Calculations on a neutral W-on-Ta antisite (W_{Ta}) in orthorhombic TaW5Mo2 in Pbam, no. 55 (32-atom cell) with r2SCAN yield a density of states within about 0.4 eV of the Fermi level of 0.430 states/eV per atom.